Computed values

1. RhNiAs (P4/nmm), (100) surface, 8.9 Å film: LDA density of states within about 0.2 eV of the Fermi level 0.563 states/eV per atom
2. Ni3Sn2Bi2 (C2/m): PBEsol density of states within about 0.2 eV of the Fermi level 0.452 states/eV per atom, shear modulus (Hill average) 39.62 GPa, Young's modulus (Hill average) 105.0 GPa
3. Nb3B2 (100) (P4/mbm), slab thickness = 9.3 Å: r2SCAN+rVV10 density of states within about 0.2 eV of the Fermi level 0.488 states/eV per atom
4. rutile tungsten(IV) oxide: PBEsol density of states within about 0.2 eV of the Fermi level 0.260 states/eV per atom
5. WGeSi (Cmcm): r2SCAN density of states within about 0.2 eV of the Fermi level 0.114 states/eV per atom
6. tantalum heminitride (Ta2N) (P-3m1), (10-10) slab, slab thickness = 5.4 Å: LDA density of states within about 0.2 eV of the Fermi level 0.988 states/eV per atom
7. CoWP (Pnma), (100) surface, 5.8 Å film: PBE density of states within about 0.2 eV of the Fermi level 1.158 states/eV per atom
8. HfZrCN (P4/mmm): PBE density of states within about 0.2 eV of the Fermi level 0.237 states/eV per atom, mean Fermi velocity 8.481 10⁵ m/s